DFT results

We ran PET-OMat, on slabs that it relaxed and DFT didn't on LaIr2In2 (P4/nmm) (face: (0 0 1)) and found that its mean surface energy of the equilibrium shape, from slabs that a learned potential alone relaxed is 0.76 J/m², its share of the equilibrium shape on its main form of face, from slabs that a learned potential alone relaxed is 26 %, its flatness of the equilibrium shape, from slabs that a learned potential alone relaxed is 1, its elongation of the equilibrium shape, from slabs that a learned potential alone relaxed is 1.18, its sphericity of the equilibrium shape, from slabs that a learned potential alone relaxed is 0.97 and its share of the equilibrium shape on {001}, from slabs that a learned potential alone relaxed is 2 %. We ran PET-OMat, on slabs that it relaxed and DFT didn't on Pa₃Sb₄ (I4̄3d) (face: (1 0 0)) and found that its mean surface energy of the equilibrium shape, from slabs that a learned potential alone relaxed is 0.90 J/m², its share of the equilibrium shape on its main form of face, from slabs that a learned potential alone relaxed is 45 %, its flatness of the equilibrium shape, from slabs that a learned potential alone relaxed is 1, its elongation of the equilibrium shape, from slabs that a learned potential alone relaxed is 1, its sphericity of the equilibrium shape, from slabs that a learned potential alone relaxed is 0.98 and its share of the equilibrium shape on {100}, from slabs that a learned potential alone relaxed is 18.1 %.